DFT results

compound  symmetry  system  expt.  functional  remark  result
ScBP2  Amm2  at 4 GPa  -  TPSS  -  density of states within about 0.4 eV of the Fermi level 0.214 states/eV per atom
rock-salt NaCl  -  -  band gap 8.6 eV (298 K)  PBE0  -  calculated smallest direct gap 7.273 eV
PbGe₉  C2, No. 5  -  -  PET-OMAD-S (machine-learned potential)  without LO-TO splitting  top optical phonon 182 cm-1
InSc₄Y₂N₇  R3m, No. 160  (112̄0) in-plane biaxial strain of +3%  -  LDA  doubtful: the gap is so narrow that the bands may be crossed or inverted  calculated band gap 0.1 eV
SnAlCe  I4₁md, No. 109  -2.4% equibiaxial strain in (001), other strain components zero  -  PBEsol  -  net moment 0.3 μB/atom
Al₂GaInP₄  P3m1, No. 156  (0001) in-plane biaxial strain of +3%  -  r2SCAN  without LO-TO splitting  top optical phonon 437 cm-1
Y₂La₄O₉  C2/m, No. 12  (001) in-plane biaxial strain of +0.8%  -  PBE  -  lattice constant a 14.01 Å; lattice constant b 3.896 Å; lattice constant c 8.952 Å; density 6.138 g/cm³; mean distance to the nearest neighbour 2.322 Å; shortest distance from La to its first shell of neighbours 2.356 Å
InCuF₄  C2/m, No. 12  (001) in-plane biaxial strain of -2.4%  -  LDA  -  volume 13 Å³/atom